Computed values

crystal; system; theory; remark; total stretching-mode intensity I_IR before the reaction step (surface-normal field) [km/mol]
α-cristobalite SiO2(101) with 4.9 single silanols per nm²; those unreacted O-H bonds that were held in place (4 per cell) around the step Mo(CO)6 → Mo(CO)5* + CO, 1.6 nm² cell; finite-field PBEsol; "not checked against measurements; each bond is taken as a local mode"; 24